First-principles data

compound; symmetry; case; theory; remark; result
MgBe2P2; No. 164; -; HSE06; -; lattice contribution to the thermal conductivity at 300 K, maximum over all directions (Boltzmann transport, HSE06) 15.56 W/m-K
Sc2Mg2Ti; I4/mmm; -; r2SCAN; -; "max. atomic moment 1.10 μB; μ_0M 0.00 T; Fermi-level spin polarization magnitude 0.00 %; energy advantage of parallel spin alignment over the best alternative arrangement -107 meV per magnetic atom"
AgCuCdSiTe4; No. 82; (101) surface plane; r2SCAN; -; surface energy per unit area 0.4 J m-2
Co4Be3B; No. 123; (100) surface plane; PBEsol; -; surface energy per unit area 3.1 J m-2
La3ZnRhS7; No. 173; (10-12) surface plane; r2SCAN; may be polar; surface energy per unit area 0.8 J m-2
ZrFe3Ge2; No. 59; -; r2SCAN; -; "max. atomic moment 2.99 μB; μ_0M 0.81 T; Fermi-level spin polarization magnitude 0.00 %; energy advantage of parallel spin alignment over the best alternative arrangement -31 meV per magnetic atom"
ordered CdTe0.25Se0.75; No. 25; -; perturbation theory (r2SCAN); -; high-frequency dielectric constant used as input to AMSET 6.9
CdBeSe2; No. 122; -; HSE06; -; calculated electronic band gap 2.8 eV
V3TcB4; No. 25; (111) surface plane; r2SCAN; -; surface energy per unit area 3.0 J m-2
pseudobrookite-type Sc2TiO5; -; temperature: 300; Boltzmann equation in r2SCAN+U; -; "directionally averaged κ_L at 300 K (BTE, r2SCAN+U) 10.09 W/m-K; lowest directional κ_L at 300 K (r2SCAN+U, phonon BTE) 8.85 W/m-K; κ_L,max/κ_L,min at 300 K from the r²SCAN+U phonon BTE 1.24; average phonon linewidth-to-frequency ratio at 300 K from the Boltzmann transport equation with r2SCAN+U 2.36 %; wave-like tunneling fraction of the lattice thermal conductivity at 300 K from the Boltzmann transport equation with r2SCAN+U 6.71 %"
Pt5Ge2; No. 15; -; r2SCAN; -; "rigidity modulus 55 GPa; tensile modulus 150 GPa"
chalcopyrite MgSnAs2; I-42d; -; HSEsol; -; "calculated lowest direct bandgap 1.28 eV; calculated electronic band gap E_g with SOC included 1.19 eV; D_calc 4.50 g cm⁻³; energy relative to competing phases -25 meV atom⁻¹"
matlockite-type strontium fluorochloride; No. 129; -; r2SCAN; -; "lattice thermal conductivity κ_a at 300 K from r2SCAN BTE calculations 3.87 W/m-K; r2SCAN lattice thermal conductivity κ_L in the b direction at 300 K from the phonon Boltzmann equation 3.87 W/m-K; c-axis phonon thermal conductivity κ_ph at T = 300 K (Boltzmann transport equation, r²SCAN meta-GGA) 2.08 W/m-K; κ-weighted median phonon MFP (r2SCAN, BTE, 300 K) 8.7 nm; average LTC at 300 K excluding isotope scattering, from r2SCAN Boltzmann transport calculations 3.30 W/m-K; four-phonon scattering fraction for heat-carrying modes at 300 K from the Boltzmann transport equation with r2SCAN 9.9 %"
NbFeSi; No. 62; -; r2SCAN+rVV10; -; ΔH_f -0.6 eV/atom
Ti3Bi2; R-3m; start: PBEsol; G0W0@PBEsol; -; "excited-electron lifetime at 2 eV from one-shot GW on top of PBEsol 2.81 fs; electron IMFP at 2 eV from PBEsol-based G0W0 0.4 nm; τ_h at 2 eV (G₀W₀, PBEsol starting point) 3.9 fs; hole inelastic mean free path at 2 eV (G0W0 on top of PBEsol) 1.0 nm; electron IMFP at 5 eV from PBEsol-based G0W0 0.4 nm"
BaAu2SiSe4; No. 23; -; HSE06; -; calculated electronic band gap 1.6 eV